Simulation summary

gas-phase reaction CoH(CO)4 → CoH(CO)3 + CO
functional: PBE0-D3(BJ)
remark: this method missed its lab check
bond dissociation energy at 298 K (as an enthalpy): 151.4 kJ/mol
molar reaction entropy Δ_rS_m at 298 K and 1 bar: 164 J/(mol K)

Ru(0001)-(2×2) with 0.25 ML of O in hcp sites, Cl atom (bonded to Si; one of 2 alike) of intact adsorbed Si(nPr)Cl3, coverage 0.99 per nm²
functional: PBEsol ΔSCF on r²SCAN+rVV10 geometries
remark: its lab check passed, but had no case like this; at best metastable, as a reacted form is lower; the hole is probably overscreened in this small cell; a charge-transfer final state, so the main line may lie higher
Cl 2p3/2 core-electron binding energy (CEBE) from EF on a scale anchored to one measured line: 200.24 eV

α-Al2O3 (R-3c), Si on O's site, with the pure elements as reservoirs
functional: HSE
remark: not checked against measurements
defect formation energy at mid-gap: 11.75 eV
preferred defect charge q with the electron chemical potential at mid-gap: 4 e
formation energy in the +4 charge state with the Fermi level at the valence band maximum: -4.47 eV
formation energy in the +3 charge state with the Fermi level at the valence band maximum: -0.12 eV
formation energy in the +2 charge state with the Fermi level at the valence band maximum: 4.58 eV
formation energy in the +1 charge state with the Fermi level at the valence band maximum: 9.41 eV

SiO2 (amorphous, dried, strained exposed Si, 1.4 free OH/nm²), reaction O-H* + RuO4 → O-RuO3(OH)*, 1.45 nm² cell, gas at 10 Pa
functional: transition-state theory on rev-vdW-DF2//r²SCAN+rVV10
remark: this method missed its lab check on sticking probabilities; one patch of a glass that a learned potential made; the slab has a lower form; with estimated vibrations
log10 of the surface reaction rate constant relative to the adsorbed state, k in s⁻¹, T = 250 °C: -0.3

H3PO4 + GeCl(OH)3 reaction leading to HCl + P(O)(OH)2(OGe(OH)3) in an aqueous medium, undissociated molecules at 1 mol/L in pure water, no explicit solvent
functional: r²SCAN-D4/SMD//B3LYP-D4
remark: checked against only a few measurements
Gibbs free energy change for the reaction at 25 °C: 34.8 kJ/mol

extra rhodium atom in fluorosilicate glass (SiOF) with F content of 7%, charge -1, mean over cells' lowest sites
functional: r²SCAN
remark: this method missed its lab check; the glass is a bond-switching model
minimum interatomic distance to Rh: 2.02 Å

Al(CH3CH(CH2)CH3)3Cl(ad) → Al(CH3CH(CH2)CH3)3(ad) + Cl(ad) on Al3Ti(110) (Al-terminated)
functional: harmonic transition-state theory on rev-vdW-DF2
remark: this method missed its lab check on barriers; only an estimate, as no saddle converged
lg(k_fwd/s⁻¹) at 200 °C: 7.5
lg(k_fwd/s⁻¹) at 300 °C: 8.5
lg(k_fwd/s⁻¹) at 400 °C: 9.2
log10 of the reverse rate constant in s⁻¹ at 300 °C, per site at unit coverages: 9.8

the gas-phase dissociative ionization e⁻ + AsO2Cl → AsO2 + Cl⁺ + 2 e⁻
functional: B2GP-PLYP-D3(BJ)//ωB97X-D3(BJ)
remark: not checked against measurements
thermodynamic energy threshold E_thr at 0 K: 15.44 eV

Hf3Cu4Ge2 (P-62m), r2SCAN structure
functional: HSE06 + Boltzmann transport with a constant relaxation time
remark: the same calculation in r2SCAN missed its lab check on Hall coefficients for a constant mean free path
ordinary Hall coefficient for B ∥ a and ωcτ ≪ 1 at 295 K (RH < 0 for electrons): -2.24 ×10⁻¹⁰ m³/C
295 K low-field ordinary Hall coefficient (B along c, electrons negative, holes positive): 2.07 ×10⁻¹⁰ m³/C
ordinary RH at 295 K (low-field limit, directional average, negative if electron-like): -0.806 ×10⁻¹⁰ m³/C

Si dangling bond back-bonded to one Ge, one O and one Si near the interface of HfO2/SiO2 on Si0.5Ge0.5(001) pseudomorphically strained to Si, 0.7 Å into the Si0.5Ge0.5 from interface 1, the upper (001) face of Si0.5Ge0.5 against SiO2, total charge 0, reaction: Si• + H2 → Si-H + H
functional: LC-ωPBE
remark: one path at one site in one model; the released atom ends up bonded, not free; the same calculation in HSE06 missed its lab check
energy of the initial state with respect to the neutral dangling bond plus free H2: 0.14 eV
energy at the top of the minimum-energy path relative to the unreacted neutral dangling bond and isolated H2: 1.33 eV
FS energy referenced to the separated reactants, neutral dangling bond and gas-phase H2: 0.31 eV
asymptotic reaction energy (separated reactants to separated products): 0.87 eV

dissociative attachment of a free electron to MoOCl2 (gas phase, products MoCl2⁻ and O)
functional: r²SCAN-D4//ωB97X-D3(BJ)
remark: not checked against measurements
thermodynamic energy threshold E_thr at 0 K: 4.44 eV

the gas-phase dissociation SiMe2(iBu) → SiMe2 + iBu
functional: CCSD(T)//ωB97X-D3(BJ)
remark: not checked against measurements
bond dissociation energy (BDE) at 0 K: 2.56 eV